Calculated properties

crystal & space group & system & theory & remark & result \\
\hline
La1 Rb1 S2 & R$\bar{3}$m & fixed KLaS$_2$ cell & DFT (PBEsol) & - & mean distance to the nearest neighbour 2.957 Å; mean distance from the Rb site to its 6 nearest neighbours 3.255 Å \\
L12 ScAl$_3$ & - & fixed ScGa$_3$ cell & DFT (PBEsol) & - & mean distance to the nearest neighbour 2.864 Å; mean distance from the Al site to its 12 nearest neighbours 2.864 Å \\
B6 La1 & Pm$\bar{3}$m & under uniaxial strain of +3% in the [001] direction, other dimensions fixed & DFT (PBEsol) & - & mean distance to the nearest neighbour 1.865 Å; shortest distance from La to its first shell of neighbours 3.042 Å; longest distance from La to its first shell of neighbours 3.077 Å \\
Nb1 Ta2 & P$\bar{3}$m1 & fixed NbMo$_2$ cell & DFT (PBEsol) & - & mean distance to the nearest neighbour 2.723 Å; mean distance from the Ta site to its 8 nearest neighbours 2.754 Å \\
H2 Sc1 & Fm$\bar{3}$m & fixed TiH$_2$ cell & DFT (PBEsol) & - & mean distance to the nearest neighbour 1.895 Å; mean distance from the Sc site to its 8 nearest neighbours 1.895 Å \\
Al2 Rh1 Ta1 & P4/mmm & fixed TaRhCo$_2$ cell & DFT (PBEsol) & - & mean distance to the nearest neighbour 2.599 Å; mean distance from the Al site to its 12 nearest neighbours 2.606 Å \\
B3 ZnO & - & (111) biaxial strain, ε$_∥$ = -3%, ε$_⊥$ = 0 & DFT (PBEsol) & - & mean distance to the nearest neighbour 1.927 Å; shortest distance from O to its first shell of neighbours 1.927 Å; longest distance from O to its first shell of neighbours 1.933 Å \\
hawleyite (CdS) & - & (001) biaxial strain, ε$_∥$ = +4.5%, ε$_⊥$ = 0 & DFT (PBEsol) & - & mean distance to the nearest neighbour 2.602 Å; shortest distance from Cd to its first shell of neighbours 2.602 Å; longest distance from Cd to its first shell of neighbours 2.602 Å \\
AlB2-type ZrB$_2$ & - & under uniaxial strain of +1.6% in the [11$\bar{2}$0] direction, other dimensions fixed & DFT (PBEsol) & - & mean distance to the nearest neighbour 2.055 Å; shortest distance from B to its first shell of neighbours 1.819 Å; longest distance from B to its first shell of neighbours 1.844 Å \\
AlB2-type ScB$_2$ & - & (10$\bar{1}$0) biaxial strain, ε$_∥$ = +1.6%, ε$_⊥$ = 0 & DFT (PBEsol) & - & mean distance to the nearest neighbour 2.045 Å; shortest distance from B to its first shell of neighbours 1.804 Å; longest distance from B to its first shell of neighbours 1.827 Å \\
Cd1 Se2 Zn1 & P3m1 & fixed MgZnSe$_2$ cell & DFT (PBEsol) & - & mean distance to the nearest neighbour 2.461 Å; mean distance from the Cd site to its 4 nearest neighbours 2.573 Å \\
B1 SrS & - & applied [001]–[110] shear of +1.5% & DFT (PBEsol) & - & mean distance to the nearest neighbour 2.984 Å; shortest distance from Sr to its first shell of neighbours 2.984 Å; longest distance from Sr to its first shell of neighbours 2.984 Å \\
Au2 B2 La1 & I4/mmm & fixed LaCo$_2$B$_2$ cell & DFT (PBEsol) & - & mean distance to the nearest neighbour 2.185 Å; mean distance from the Au site to its 4 nearest neighbours 2.454 Å \\
Al2 Cu1 & P4/mmm & fixed IrAl$_2$ cell & DFT (PBEsol) & - & mean distance to the nearest neighbour 2.544 Å; mean distance from the Cu site to its 10 nearest neighbours 2.594 Å \\
CaAlSiH & P3m1 & -3% biaxial strain in the (0001) plane, other dimensions held & DFT (PBEsol) & - & mean distance to the nearest neighbour 2.049 Å; shortest distance from Al to its first shell of neighbours 1.751 Å; longest distance from Al to its first shell of neighbours 1.751 Å \\
cubic BAs & F-43m & -2.25% uniaxial strain along [110], other dimensions held & DFT (PBEsol) & - & mean distance to the nearest neighbour 2.044 Å; shortest distance from B to its first shell of neighbours 2.044 Å; longest distance from B to its first shell of neighbours 2.062 Å \\
P1 Ta1 & P6$_3$/mmc & - & DFT (r2SCAN) & doubtful & mean distance to the nearest neighbour 2.526 Å; lattice constant a 3.386 Å; lattice constant c 12.82 Å \\
Al1 Ga1 N2 & P4/mmm & under uniaxial strain of -3% in the [001] direction, other dimensions fixed & DFT (PBEsol) & - & mean distance to the nearest neighbour 2.009 Å; shortest distance from Al to its first shell of neighbours 2.009 Å; longest distance from Al to its first shell of neighbours 2.070 Å \\
Na1 Se2 Y1 & R$\bar{3}$m & fixed NaYS$_2$ cell & DFT (PBEsol) & - & mean distance to the nearest neighbour 2.793 Å; mean distance from the Se site to its 6 nearest neighbours 2.807 Å \\
2H-ZnS & - & (0001) biaxial strain, ε$_∥$ = +2.25%, ε$_⊥$ = 0 & DFT (PBEsol) & - & mean distance to the nearest neighbour 2.345 Å; shortest distance from Zn to its first shell of neighbours 2.345 Å; longest distance from Zn to its first shell of neighbours 2.355 Å \\
In2GaN3 & P-3m1 & on the lattice of In2AlN3 & DFT (PBEsol) & - & mean distance to the nearest neighbour 2.208 Å; mean distance from the Ga site to its 6 nearest neighbours 2.150 Å \\
N2 Si1 Zn1 & P3m1 & (10$\bar{1}$0) biaxial strain, ε$_∥$ = +2%, ε$_⊥$ = 0 & DFT (PBEsol) & - & mean distance to the nearest neighbour 1.792 Å; shortest distance from N to its first shell of neighbours 1.666 Å; longest distance from N to its first shell of neighbours 2.152 Å \\
Ca1 Pd2 Si2 & I4/mmm & fixed SrPd$_2$Si$_2$ cell & DFT (PBEsol) & - & mean distance to the nearest neighbour 2.631 Å; mean distance from the Ca site to its 16 nearest neighbours 3.269 Å \\
rock-salt MgSe & - & under uniaxial strain of +3% in the [110] direction, other dimensions fixed & DFT (PBEsol) & - & mean distance to the nearest neighbour 2.725 Å; shortest distance from Se to its first shell of neighbours 2.725 Å; longest distance from Se to its first shell of neighbours 2.766 Å \\